Relaxed structures from a DFT study of Ta on Ga's site in GaAs (F-43m)

They can include metastable forms and reference structures, such as a clean host or a free molecule. Learned potentials proposed many of the starting structures, and made any amorphous part.

A periodic cell (As128Ga127Ta, charge +2), relaxed in r2SCAN:
256
Lattice="-11.3357 11.3357 11.3357 11.3357 -11.3357 11.3357 11.3357 11.3357 -11.3357" pbc="T T T"
Ga 11.288 8.457 -8.457
Ga 8.456 11.289 -8.457
As 7.079 7.079 -7.079
As 12.759 7.079 -7.079
As 9.916 9.916 -7.06
As 7.078 12.76 -7.078
Ga 5.661 5.662 -5.661
Ga 11.324 5.662 -5.662
Ga 5.661 11.325 -5.662
Ga 8.487 8.487 -5.649
As 12.752 4.252 -4.252
As 4.251 12.752 -4.252
As 7.084 4.249 -4.249
As 4.249 7.084 -4.249
As 9.917 7.082 -4.244
As 7.081 9.918 -4.244
Ga 5.677 2.83 -2.83
Ga 11.333 2.835 -2.834
Ga 16.984 2.849 -2.849
Ga 2.83 5.678 -2.83
Ga 8.499 5.663 -2.828
Ga 14.163 5.673 -2.836
Ga 5.663 8.499 -2.828
Ga 11.332 8.5 -2.827
Ga 2.834 11.333 -2.834
Ga 8.5 11.333 -2.827
Ga 5.672 14.164 -2.836
Ga 2.848 16.985 -2.849
As 1.43 1.431 -1.431
As 7.094 1.418 -1.417
As 12.749 1.418 -1.418
As 18.396 1.42 -1.42
As 4.256 4.257 -1.424
As 9.92 4.251 -1.416
As 15.579 4.254 -1.418
As 1.417 7.094 -1.417
As 7.083 7.084 -1.416
As 12.751 7.085 -1.415
As 4.25 9.92 -1.416
As 9.917 9.918 -1.414
As 1.418 12.75 -1.418
As 7.084 12.752 -1.415
As 4.254 15.58 -1.418
As 1.419 18.396 -1.419
Ta 0 0 0
Ga 5.692 0 0
Ga 11.335 0 0
Ga 16.978 0 0
Ga 8.508 2.836 0.003
Ga 14.162 2.836 -0.003
Ga 2.878 2.879 0.047
Ga 0 5.693 0
Ga 5.673 5.674 0.011
Ga 11.335 5.668 0
Ga 2.835 8.509 0.003
Ga 8.501 8.501 0.002
Ga 0 11.336 0
Ga 5.667 11.336 0
Ga 2.835 14.162 -0.003
Ga 0 16.979 0
As 1.43 -1.431 1.431
As 7.094 -1.418 1.418
As 12.749 -1.418 1.418
As 18.396 -1.42 1.42
As -1.431 1.431 1.431
As 4.275 1.42 1.42
As 9.921 1.418 1.418
As 15.577 1.418 1.418
As 1.419 4.275 1.42
As 7.091 4.254 1.418
As 12.751 4.251 1.416
As -1.418 7.094 1.418
As 4.254 7.092 1.418
As 9.919 7.085 1.416
As 1.418 9.922 1.418
As 7.084 9.92 1.416
As -1.418 12.75 1.418
As 4.25 12.751 1.416
As 1.417 15.577 1.418
As -1.42 18.396 1.42
Ga 5.677 -2.83 2.83
Ga 11.333 -2.834 2.835
Ga 16.984 -2.849 2.849
Ga 8.508 0.003 2.836
Ga 14.162 -0.003 2.836
Ga 5.686 2.849 2.849
Ga 11.338 2.835 2.835
Ga 16.993 2.83 2.83
Ga -2.831 5.678 2.83
Ga 2.848 5.687 2.849
Ga 8.507 5.673 2.837
Ga 14.172 5.663 2.828
Ga 0.003 8.509 2.836
Ga 5.672 8.508 2.837
Ga 11.338 8.5 2.827
Ga -2.835 11.333 2.835
Ga 2.834 11.338 2.835
Ga 8.5 11.339 2.827
Ga -0.004 14.162 2.836
Ga 5.663 14.172 2.828
Ga -2.849 16.985 2.849
Ga 2.83 16.994 2.83
Ga 2.878 0.047 2.879
Ga 0.046 2.879 2.879
As 7.084 -4.249 4.249
As 15.587 4.249 4.25
As -4.25 7.084 4.25
As 12.753 7.082 4.244
As 9.918 9.918 4.242
As 7.081 12.754 4.244
As 4.249 15.587 4.25
As 12.752 -4.252 4.252
As 4.256 -1.424 4.257
As 9.92 -1.416 4.251
As 15.579 -1.418 4.254
As 1.419 1.42 4.275
As 7.091 1.418 4.254
As 12.751 1.416 4.251
As -1.425 4.257 4.257
As 4.256 4.256 4.256
As 9.919 4.252 4.252
As 1.418 7.092 4.254
As 7.086 7.086 4.252
As -1.417 9.92 4.251
As 4.251 9.919 4.252
As -4.252 12.752 4.252
As 1.416 12.751 4.251
As -1.418 15.58 4.254
Ga 5.661 -5.661 5.662
Ga 11.324 -5.662 5.662
Ga 2.83 -2.83 5.678
Ga 8.499 -2.828 5.663
Ga 14.163 -2.836 5.673
Ga 0 0 5.693
Ga 5.673 0.011 5.674
Ga 11.335 0 5.668
Ga -2.831 2.83 5.678
Ga 2.848 2.849 5.687
Ga 8.507 2.837 5.673
Ga 14.172 2.828 5.663
Ga -5.662 5.662 5.662
Ga 0.01 5.674 5.674
Ga 5.674 5.674 5.674
Ga 11.346 5.662 5.662
Ga -2.828 8.499 5.663
Ga 2.836 8.508 5.673
Ga 8.505 8.506 5.658
Ga -5.662 11.325 5.662
Ga 0 11.336 5.668
Ga 5.661 11.347 5.662
Ga -2.837 14.164 5.673
Ga 2.827 14.172 5.663
As 7.079 -7.079 7.08
As 12.759 -7.079 7.079
As 4.249 -4.249 7.084
As 9.917 -4.244 7.082
As 1.417 -1.418 7.094
As 7.083 -1.416 7.084
As 12.751 -1.415 7.085
As -1.418 1.418 7.094
As 4.254 1.418 7.092
As 9.919 1.415 7.085
As -4.25 4.249 7.084
As 12.753 4.244 7.082
As 1.418 4.254 7.092
As 7.086 4.252 7.087
As -7.08 7.079 7.08
As -1.417 7.084 7.084
As 4.251 7.086 7.087
As 9.911 7.079 7.079
As -4.245 9.918 7.082
As 1.415 9.92 7.085
As 7.078 9.912 7.079
As -7.079 12.76 7.079
As -1.416 12.752 7.085
As 4.244 12.754 7.082
Ga 11.288 -8.457 8.457
Ga 8.486 -5.649 8.487
Ga 5.663 -2.828 8.499
Ga 11.332 -2.827 8.5
Ga 2.835 0.003 8.509
Ga 8.501 0.002 8.501
Ga 0.003 2.836 8.509
Ga 5.672 2.837 8.508
Ga 11.338 2.827 8.5
Ga -2.828 5.663 8.499
Ga 2.836 5.673 8.508
Ga 8.505 5.658 8.506
Ga -5.649 8.487 8.487
Ga 0.002 8.501 8.501
Ga 5.657 8.506 8.506
Ga 11.382 8.457 8.457
Ga -8.457 11.289 8.457
Ga -2.827 11.333 8.5
Ga 2.826 11.339 8.5
Ga 8.456 11.383 8.457
As 9.915 -7.06 9.916
As 7.081 -4.244 9.918
As 4.25 -1.416 9.921
As 9.917 -1.414 9.918
As 1.418 1.418 9.922
As 7.084 1.415 9.92
As 9.918 4.242 9.918
As -1.417 4.251 9.921
As 4.251 4.252 9.92
As -4.245 7.082 9.918
As 1.415 7.085 9.92
As 7.078 7.079 9.912
As -7.061 9.916 9.916
As -1.415 9.918 9.918
As 4.241 9.918 9.918
As 9.904 9.905 9.905
Ga 8.456 -8.457 11.289
Ga 5.661 -5.662 11.325
Ga 2.834 -2.835 11.334
Ga 8.5 -2.827 11.333
Ga 0 0 11.336
Ga 5.667 0 11.336
Ga -2.835 2.835 11.334
Ga 2.834 2.835 11.338
Ga 8.5 2.827 11.339
Ga -5.662 5.662 11.325
Ga 0 5.668 11.336
Ga 5.661 5.662 11.347
Ga -8.457 8.457 11.289
Ga -2.827 8.5 11.333
Ga 2.826 8.5 11.339
Ga 8.456 8.457 11.383
As 1.418 -1.418 12.75
As -1.418 1.418 12.75
As 7.078 -7.079 12.76
As 4.251 -4.252 12.752
As 7.084 -1.415 12.752
As 4.25 1.416 12.751
As 7.081 4.244 12.754
As -4.252 4.252 12.752
As 1.416 4.251 12.751
As -7.079 7.079 12.76
As -1.416 7.085 12.752
As 4.244 7.082 12.754
Ga 5.672 -2.836 14.164
Ga 2.835 -0.003 14.163
Ga -0.004 2.836 14.163
Ga 5.663 2.828 14.172
Ga -2.837 5.673 14.164
Ga 2.827 5.663 14.172
As 4.254 -1.418 15.58
As 1.417 1.418 15.577
As 4.249 4.249 15.587
As -1.418 4.254 15.58
Ga 2.848 -2.849 16.985
Ga 0 0 16.979
Ga -2.849 2.849 16.985
Ga 2.83 2.83 16.994
As 1.419 -1.42 18.396
As -1.42 1.42 18.396

A periodic cell (As128Ga127Ta, charge +1, net moment 1 μB), relaxed in r2SCAN:
256
Lattice="-11.3357 11.3357 11.3357 11.3357 -11.3357 11.3357 11.3357 11.3357 -11.3357" pbc="T T T"
As 9.882 12.757 -9.878
Ga 11.31 8.479 -8.469
Ga 8.459 11.314 -8.458
As 7.081 7.083 -7.081
As 12.758 7.084 -7.075
As 9.912 9.917 -7.065
As 7.064 12.755 -7.063
Ga 5.665 5.664 -5.665
Ga 11.329 5.666 -5.662
Ga 8.492 8.492 -5.654
Ga 5.653 11.328 -5.652
Ga 8.499 14.165 -5.657
As 7.086 4.251 -4.251
As 12.751 4.252 -4.25
As 4.249 7.082 -4.249
As 9.917 7.083 -4.244
As 7.079 9.917 -4.244
As 4.243 12.754 -4.243
As 9.917 12.752 -4.243
Ga 11.334 2.834 -2.834
Ga 16.99 2.843 -2.842
Ga 2.831 5.668 -2.832
Ga 8.5 5.664 -2.829
Ga 14.165 5.671 -2.834
Ga 5.663 8.498 -2.829
Ga 11.334 8.502 -2.829
Ga 2.829 11.334 -2.829
Ga 8.498 11.333 -2.828
Ga 5.667 14.168 -2.832
Ga 2.839 16.999 -2.839
As 7.091 1.416 -1.418
As 12.75 1.417 -1.418
As 4.257 4.25 -1.423
As 9.919 4.25 -1.416
As 15.58 4.252 -1.417
As 1.417 7.085 -1.417
As 7.083 7.083 -1.416
As 12.751 7.085 -1.415
As 4.248 9.918 -1.415
As 9.917 9.918 -1.414
As 1.415 12.753 -1.415
As 7.082 12.753 -1.415
As 4.25 15.587 -1.416
As 1.416 18.415 -1.417
Ta 0 0 0
Ga 5.682 0 0
Ga 11.335 0 0
Ga 16.988 0 0
Ga 8.506 2.834 0.002
Ga 14.165 2.834 -0.001
Ga 2.864 2.855 0.027
Ga 19.807 2.855 -0.026
Ga 0 5.676 0
Ga 5.671 5.668 0.006
Ga 11.335 5.668 0
Ga 16.999 5.668 -0.006
Ga 2.833 8.502 0.001
Ga 8.5 8.501 0.002
Ga 0 11.336 0
Ga 5.665 11.336 0
Ga 2.833 14.169 -0.001
Ga 0 16.995 0
As 7.091 -1.416 1.419
As 12.75 -1.417 1.418
As 18.402 -1.418 1.423
As 4.268 1.418 1.423
As 9.92 1.417 1.418
As 15.579 1.416 1.419
As 12.751 4.25 1.416
As 18.413 4.25 1.423
As 1.416 4.256 1.417
As 7.09 4.252 1.418
As -1.418 7.085 1.418
As 4.25 7.084 1.417
As 9.919 7.085 1.416
As 1.415 9.918 1.416
As 7.082 9.919 1.415
As -1.416 12.753 1.416
As 4.248 12.753 1.416
As 1.417 15.586 1.418
As -1.416 18.415 1.417
As 1.453 -1.421 1.458
Ga 5.677 -2.828 2.837
Ga 11.334 -2.834 2.835
Ga 16.99 -2.843 2.843
Ga 8.506 0.002 2.837
Ga 14.164 -0.002 2.837
Ga 5.68 2.843 2.843
Ga 11.337 2.834 2.835
Ga 16.994 2.828 2.837
Ga -2.832 5.668 2.833
Ga 2.839 5.672 2.84
Ga 8.505 5.671 2.834
Ga 14.17 5.664 2.83
Ga 0.001 8.503 2.834
Ga 5.667 8.503 2.833
Ga 11.337 8.502 2.829
Ga -2.83 11.334 2.83
Ga 2.829 11.337 2.83
Ga 8.498 11.338 2.829
Ga -0.002 14.169 2.834
Ga 5.663 14.173 2.829
Ga -2.84 16.999 2.84
Ga 2.831 17.004 2.833
Ga 2.876 0.021 2.878
Ga 0.025 2.856 2.867
As -4.249 7.082 4.249
As 7.083 7.085 4.249
As 12.753 7.083 4.244
As -1.416 9.918 4.249
As 4.243 9.918 4.244
As 9.917 9.92 4.243
As -4.244 12.754 4.244
As 1.415 12.753 4.249
As 7.079 12.755 4.244
As 4.249 15.59 4.249
As 7.086 -4.251 4.252
As 12.751 -4.252 4.251
As 4.271 -1.42 4.273
As 9.92 -1.417 4.253
As 15.58 -1.419 4.256
As 1.423 1.419 4.271
As 7.09 1.419 4.256
As 12.751 1.417 4.253
As -1.423 4.252 4.261
As 4.253 4.253 4.254
As 9.919 4.252 4.251
As 15.584 4.251 4.252
As 1.416 7.084 4.251
As -1.417 15.587 4.251
Ga 5.665 -5.664 5.665
Ga 2.836 -2.829 5.679
Ga 8.502 -2.832 5.668
Ga 14.164 -2.837 5.672
Ga 0 0 5.683
Ga 5.682 0.007 5.683
Ga 11.335 0 5.67
Ga 2.843 2.843 5.682
Ga 8.506 2.837 5.672
Ga 14.168 2.832 5.668
Ga -5.666 5.664 5.665
Ga 0.005 5.67 5.674
Ga 5.67 5.672 5.671
Ga 11.341 5.666 5.662
Ga -2.83 8.498 5.664
Ga 2.832 8.503 5.668
Ga 8.499 8.507 5.657
Ga -5.654 11.328 5.653
Ga 0 11.336 5.666
Ga 5.653 11.343 5.653
Ga -2.833 14.168 5.668
Ga 2.829 14.173 5.664
As 7.081 -7.083 7.082
As 4.251 -4.251 7.088
As 9.919 -4.251 7.085
As 1.418 -1.416 7.093
As 7.091 -1.418 7.092
As 12.751 -1.417 7.087
As 4.255 1.419 7.092
As 9.92 1.417 7.087
As -4.252 4.251 7.088
As 1.418 4.253 7.092
As 7.086 4.254 7.087
As 12.752 4.251 7.085
As -7.082 7.083 7.082
As -1.417 7.084 7.085
As 4.249 7.085 7.084
As 9.913 7.084 7.075
As -4.245 9.917 7.08
As 1.415 9.919 7.083
As 7.064 9.916 7.063
As -7.065 12.755 7.063
As -1.416 12.753 7.083
As 4.244 12.755 7.08
As 9.912 12.754 7.065
Ga 8.496 -5.663 8.496
Ga 5.668 -2.832 8.503
Ga 11.334 -2.833 8.502
Ga 2.837 0.002 8.507
Ga 8.506 0.002 8.506
Ga 0.001 2.834 8.507
Ga 5.672 2.838 8.507
Ga 11.336 2.833 8.502
Ga -2.83 5.665 8.502
Ga 2.834 5.672 8.506
Ga 8.504 5.668 8.504
Ga -5.656 8.493 8.493
Ga 0.001 8.502 8.501
Ga 5.658 8.507 8.499
Ga 11.36 8.479 8.469
Ga -8.459 11.314 8.458
Ga -2.829 11.334 8.499
Ga 2.829 11.338 8.499
Ga 8.458 11.357 8.458
Ga -5.659 14.164 8.499
As 9.919 -7.08 9.919
As 7.084 -4.251 9.92
As 4.252 -1.417 9.921
As 9.92 -1.418 9.921
As 1.418 1.417 9.921
As 7.087 1.417 9.921
As -1.417 4.25 9.92
As 4.252 4.253 9.92
As 9.918 4.25 9.918
As -4.246 7.083 9.918
As 1.415 7.086 9.92
As 7.078 7.086 9.913
As -7.067 9.918 9.913
As -1.416 9.919 9.918
As 4.244 9.92 9.917
As 9.882 9.915 9.878
As 7.066 12.753 9.913
Ga 2.835 -2.835 11.335
Ga 8.502 -2.833 11.335
Ga 0 0 11.336
Ga 5.67 0 11.336
Ga -2.836 2.835 11.335
Ga 2.835 2.835 11.337
Ga 8.502 2.833 11.337
Ga -5.664 5.667 11.33
Ga 0 5.668 11.336
Ga 5.664 5.667 11.342
Ga -8.472 8.481 11.31
Ga -2.83 8.502 11.334
Ga 2.829 8.502 11.337
Ga 8.471 8.481 11.362
As 4.252 -4.253 12.752
As 1.418 -1.417 12.751
As 7.087 -1.417 12.751
As -1.419 1.417 12.751
As 4.252 1.417 12.751
As -4.252 4.253 12.752
As 1.416 4.25 12.751
As 7.085 4.251 12.752
As -7.078 7.086 12.759
As -1.416 7.086 12.752
As 4.245 7.083 12.754
Ga 5.672 -2.838 14.165
Ga 2.837 -0.002 14.164
Ga -0.002 2.834 14.165
Ga 5.668 2.832 14.168
Ga -2.835 5.672 14.165
Ga 2.829 5.665 14.17
As 4.255 -1.419 15.58
As 1.418 1.416 15.579
As -1.419 4.253 15.58
As 4.251 4.251 15.584
Ga 2.843 -2.843 16.99
Ga 0 0 16.988
Ga -2.844 2.843 16.99
Ga 2.836 2.829 16.993
Ga -0.006 5.67 16.998
As 1.423 -1.419 18.401
As 1.422 4.252 18.411
Ga -0.026 2.856 19.805
As 1.453 1.421 21.214

A periodic cell (As128Ga127Ta, net moment 2 μB), relaxed in r2SCAN:
256
Lattice="-11.3357 11.3357 11.3357 11.3357 -11.3357 11.3357 11.3357 11.3357 -11.3357" pbc="T T T"
Ga 11.335 8.479 -8.479
Ga 8.479 11.335 -8.479
As 7.084 7.085 -7.085
As 12.755 7.07 -7.069
As 9.917 9.917 -7.081
As 7.069 12.756 -7.069
Ga 5.668 5.668 -5.668
Ga 11.333 5.659 -5.659
Ga 8.5 8.501 -5.666
Ga 5.658 11.334 -5.659
As 7.086 4.252 -4.252
As 4.252 7.087 -4.252
As 12.752 4.246 -4.246
As 9.918 7.084 -4.249
As 7.083 9.918 -4.249
As 4.245 12.753 -4.246
Ga 5.672 2.835 -2.835
Ga 11.335 2.831 -2.831
Ga 17.001 2.835 -2.834
Ga 2.835 5.672 -2.835
Ga 8.502 5.668 -2.833
Ga 14.168 5.668 -2.833
Ga 5.667 8.503 -2.833
Ga 11.335 8.501 -2.834
Ga 2.83 11.335 -2.831
Ga 8.501 11.336 -2.834
Ga 5.667 14.169 -2.833
Ga 2.834 17.002 -2.834
As 1.453 1.453 -1.453
As 7.085 1.417 -1.417
As 12.753 1.416 -1.415
As 18.416 1.418 -1.418
As 4.266 4.266 -1.42
As 9.918 4.25 -1.416
As 15.585 4.252 -1.417
As 1.416 7.085 -1.417
As 7.089 7.09 -1.417
As 12.751 7.085 -1.417
As 4.25 9.919 -1.416
As 9.92 9.92 -1.418
As 1.415 12.753 -1.415
As 7.085 12.752 -1.417
As 4.251 15.585 -1.417
As 1.418 18.417 -1.418
Ta 0 0 0
Ga 5.668 0 0
Ga 11.335 0 0
Ga 17.002 0 0
Ga 8.501 2.834 0
Ga 14.169 2.834 0
Ga 2.856 2.856 0.001
Ga 0 5.668 0
Ga 5.676 5.677 0.002
Ga 11.335 5.668 0
Ga 2.834 8.502 0
Ga 8.504 8.505 0.001
Ga -0.001 11.336 0
Ga 5.667 11.336 0
Ga 2.834 14.17 0
Ga -0.001 17.003 0
As 7.085 -1.417 1.417
As 12.753 -1.416 1.416
As 18.416 -1.418 1.419
As 4.254 1.418 1.419
As 9.917 1.416 1.416
As 15.585 1.417 1.417
As 1.418 4.255 1.419
As 7.086 4.252 1.417
As 12.752 4.25 1.416
As -1.417 7.085 1.417
As 4.251 7.086 1.417
As 9.919 7.085 1.417
As 1.415 9.918 1.416
As 7.085 9.919 1.417
As -1.416 12.753 1.416
As 4.25 12.752 1.416
As 1.416 15.586 1.417
As -1.419 18.417 1.419
As 1.453 -1.453 1.453
As -1.454 1.453 1.453
Ga 5.672 -2.835 2.835
Ga 11.335 -2.831 2.831
Ga 17.001 -2.835 2.835
Ga 8.501 0 2.834
Ga 14.169 0 2.834
Ga 5.669 2.835 2.835
Ga 11.336 2.831 2.831
Ga 16.999 2.835 2.835
Ga -2.836 5.672 2.835
Ga 2.834 5.67 2.835
Ga 8.502 5.668 2.833
Ga 14.168 5.668 2.833
Ga 0 8.502 2.834
Ga 5.667 8.503 2.833
Ga 11.335 8.501 2.834
Ga -2.831 11.335 2.831
Ga 2.83 11.336 2.831
Ga 8.501 11.336 2.834
Ga -0.001 14.17 2.834
Ga 5.667 14.169 2.833
Ga -2.835 17.002 2.835
Ga 2.835 16.999 2.835
Ga 2.856 0 2.856
Ga 0 2.856 2.856
As 12.752 -4.246 4.246
As 9.918 4.246 4.246
As 7.083 7.084 4.249
As 12.752 7.084 4.25
As 4.245 9.918 4.246
As -4.246 12.753 4.246
As 7.083 12.753 4.25
As 7.086 -4.252 4.252
As 4.265 -1.42 4.266
As 9.918 -1.416 4.251
As 15.585 -1.417 4.252
As 1.418 1.418 4.255
As 7.086 1.417 4.252
As 12.752 1.416 4.251
As -1.421 4.266 4.266
As 4.25 4.251 4.251
As 15.584 4.252 4.252
As -4.253 7.087 4.252
As 1.417 7.086 4.252
As -1.417 9.919 4.251
As 9.918 9.919 4.251
As 1.416 12.752 4.251
As -1.418 15.585 4.252
As 4.252 15.584 4.252
Ga 5.668 -5.668 5.669
Ga 11.333 -5.659 5.659
Ga 2.835 -2.835 5.672
Ga 8.502 -2.833 5.668
Ga 14.168 -2.833 5.668
Ga 0 0 5.669
Ga 5.676 0.002 5.677
Ga 11.335 0 5.668
Ga -2.836 2.835 5.672
Ga 2.834 2.835 5.67
Ga 8.502 2.833 5.668
Ga 14.168 2.833 5.668
Ga -5.669 5.668 5.669
Ga 0.001 5.677 5.677
Ga 5.667 5.667 5.667
Ga 11.337 5.659 5.659
Ga -2.833 8.503 5.668
Ga 2.832 8.503 5.668
Ga 8.5 8.501 5.664
Ga -5.659 11.334 5.659
Ga -0.001 11.336 5.668
Ga 5.658 11.337 5.659
Ga -2.834 14.169 5.668
Ga 2.832 14.169 5.668
As 7.084 -7.085 7.085
As 12.755 -7.07 7.07
As 4.252 -4.252 7.087
As 9.918 -4.249 7.084
As 1.416 -1.417 7.085
As 7.089 -1.417 7.09
As 12.751 -1.417 7.086
As -1.417 1.417 7.085
As 4.251 1.417 7.086
As 9.919 1.417 7.086
As 7.083 4.249 7.084
As 12.752 4.249 7.084
As -4.253 4.252 7.087
As 1.417 4.252 7.086
As -7.085 7.085 7.085
As -1.418 7.09 7.09
As 4.248 7.083 7.084
As 9.915 7.07 7.07
As -4.25 9.918 7.084
As 1.416 9.919 7.086
As 7.069 9.915 7.07
As -7.07 12.756 7.07
As -1.417 12.752 7.086
As 4.249 12.753 7.084
Ga 11.335 -8.479 8.48
Ga 8.5 -5.666 8.501
Ga 5.667 -2.833 8.503
Ga 11.335 -2.834 8.502
Ga 2.834 0 8.502
Ga 8.504 0 8.505
Ga -0.001 2.834 8.502
Ga 5.667 2.833 8.503
Ga 11.335 2.834 8.502
Ga -2.834 5.668 8.503
Ga 2.832 5.668 8.503
Ga 8.5 5.663 8.501
Ga -5.667 8.501 8.501
Ga 0 8.505 8.505
Ga 5.663 8.501 8.501
Ga 11.336 8.479 8.48
Ga -8.48 11.335 8.48
Ga -2.835 11.336 8.502
Ga 2.833 11.336 8.502
Ga 8.479 11.336 8.48
As 9.917 -7.081 9.917
As 7.083 -4.249 9.919
As 4.25 -1.416 9.919
As 9.92 -1.418 9.92
As 1.415 1.416 9.918
As 7.085 1.417 9.92
As 4.245 4.246 9.919
As -1.417 4.25 9.919
As 9.918 4.25 9.919
As -4.25 7.084 9.919
As 1.416 7.085 9.92
As 7.069 7.07 9.916
As -7.081 9.917 9.917
As -1.418 9.92 9.92
As 4.25 9.919 9.919
As 9.882 9.882 9.883
Ga 8.479 -8.479 11.335
Ga 5.658 -5.659 11.334
Ga 2.83 -2.831 11.335
Ga 8.501 -2.834 11.336
Ga -0.001 0 11.336
Ga 5.667 0 11.336
Ga -2.831 2.831 11.335
Ga 2.83 2.831 11.336
Ga 8.501 2.834 11.336
Ga -5.659 5.659 11.334
Ga -0.001 5.668 11.336
Ga 5.658 5.659 11.338
Ga -8.48 8.479 11.335
Ga -2.835 8.501 11.336
Ga 2.833 8.501 11.336
Ga 8.479 8.479 11.336
As 7.069 -7.07 12.756
As 4.245 -4.246 12.753
As 1.415 -1.416 12.754
As 7.085 -1.417 12.752
As -1.416 1.416 12.754
As 4.25 1.416 12.753
As -4.246 4.246 12.753
As 7.083 4.249 12.753
As 1.416 4.25 12.753
As -7.07 7.07 12.756
As -1.417 7.085 12.752
As 4.249 7.084 12.753
Ga 5.667 -2.833 14.169
Ga 2.834 0 14.17
Ga -0.001 2.834 14.17
Ga 5.667 2.833 14.169
Ga -2.834 5.668 14.169
Ga 2.832 5.668 14.169
As 4.251 -1.417 15.585
As 1.416 1.417 15.586
As -1.418 4.252 15.585
As 4.252 4.252 15.585
Ga 2.834 -2.835 17.002
Ga -0.001 0 17.003
Ga -2.835 2.835 17.002
Ga 2.835 2.835 16.999
As 1.418 -1.418 18.417
As -1.419 1.418 18.417
